DFT results

formula & symmetry & theory & result \\
\hline
VRhPtZn & P4mm & DFT-r2SCAN & spectral extent of optical hyperbolicity 0.00 eV; average interband contribution to Im(ε) in the 800–2500 nm range 49 \\
Ag$_2$HfBr$_6$ & R$\bar{3}$ & DFT-HSE06 & computed electronic band gap 3.61 eV \\
LaAg$_2$IrO$_6$ & P2$_1$/c & DFT-r2SCAN & maximum spin moment within an atomic sphere 0.65 μ_B; E(best non-AM order) − E(best AM order) -7.1 meV per magnetic atom \\
Mg$_2$CoGa$_3$ & Cmcm & DFT-r2SCAN & main component V$_{zz}$ of the EFG tensor at Mg -0.29 ×10²¹ V/m²; magnesium electric field gradient (EFG) asymmetry parameter 0.19; magnitude of C$_Q$(Mg) 1.40 MHz; highest Mg NQR frequency 0.415 MHz; main component V$_{zz}$ of the EFG tensor at Co 0.75 ×10²¹ V/m²; cobalt electric field gradient (EFG) asymmetry parameter 0.64 \\
Ga$_2$Al & Cmmm & DFT-r2SCAN & average Ga Bader charge -0.31 e; average Al Bader charge 0.62 e \\
Sc$_2$FeCu & P4/mmm & DFT-r2SCAN & reflectivity for light of wavelength 450 nm 41 %; reflectivity for light of wavelength 550 nm 46 %; reflectivity for light of wavelength 633 nm 48 %; reflectivity for light of wavelength 650 nm 50 % \\
CoAlW$_2$O$_8$ & P$\bar{1}$ & DFT-HSE06 & computed smallest direct gap 1.05 eV \\
Ge$_4$SeS$_3$ & P$\bar{1}$ & r2SCAN + SOC & energy separation of the spin-split valence bands 0.00 meV; VB spin-splitting coefficient α 0.00 eV Å; spin splitting Δ$_{CB}$ 0.00 meV; conduction-band spin-splitting coefficient α 0.00 eV Å \\
monoclinic Au2 K3 Rb1 Sb2 & Pm & r2SCAN+rVV10 shifted to the HSE06 gap & computed E$_{onset}$ − E$_g$ 0.43 eV; absorption threshold for vertical transitions at α = 10 μm⁻¹ 2.36 eV; direct absorption coefficient at 589 nm 1.9 per μm; η$_{max}$ of an ideal 0.5 μm thick solar cell (direct transitions only) 20.7 % \\
CdFe(SO$_4$)$_2$ & C2/m & r2SCAN+U & E_above_hull 0.0 meV per atom; crystallographic density D$_x$ 4.04 g/cm^3 \\
RhBr$_3$ & P$\bar{3}$1c & r2SCAN+rVV10 & n-type DOS effective mass 12 m0; 300 K effective density of conduction-band states N$_C$ 9.9e+20 cm^-3; spacing of the two lowest CBs 0.00 eV; hole mass 2.0 m0; valence-band density-of-states effective mass 4.6 m0; 300 K effective density of valence-band states N$_V$ 2.5e+20 cm^-3 \\
Eu$_2$GaO$_3$F & P4/nmm & DFT-r2SCAN & main component V$_{zz}$ of the EFG tensor at Ga 3.61 ×10²¹ V/m²; gallium electric field gradient (EFG) asymmetry parameter 0.00; magnitude of C$_Q$(Ga) 14.9 MHz; highest Ga NQR frequency 7.46 MHz; main component V$_{zz}$ of the EFG tensor at F -0.74 ×10²¹ V/m²; fluorine electric field gradient (EFG) asymmetry parameter 0.00 \\
AgBrF$_5$ & P$\bar{1}$ & r2SCAN+rVV10 & n-type DOS effective mass 7.7 m0; 300 K effective density of conduction-band states N$_C$ 5.4e+20 cm^-3; spacing of the two lowest conduction bands in the spin channel of the CBM 0.02 eV; hole mass 1.9 m0; valence-band density-of-states effective mass 7.2 m0; 300 K effective density of valence-band states N$_V$ 4.9e+20 cm^-3 \\
LaRh3Sn2 & P6mm & DFT-r2SCAN & real part of the dielectric function at 633 nm -3.3; imaginary dielectric function ε$_2$(633 nm) 15 \\
Sr$_3$MgAg$_3$ & C2/m & DFT-r2SCAN & Sr 4d contribution to N(E$_F$) in states per eV per Sr atom 0.64; Ag 4d contribution to N(E$_F$) in states per eV per Ag atom 0.025 \\
Na$_5$LiMn$_2$(CO$_3$)$_2$(PO$_4$)$_2$ & Pm & r2SCAN+U & minimum carbon–oxygen bond distance d$_{min}$ 1.28 angstrom; minimum phosphorus–oxygen bond distance d$_{min}$ 1.54 angstrom; minimum lithium–oxygen bond distance d$_{min}$ 1.97 angstrom; minimum manganese–oxygen bond distance d$_{min}$ 2.06 angstrom; minimum sodium–oxygen bond distance d$_{min}$ 2.27 angstrom \\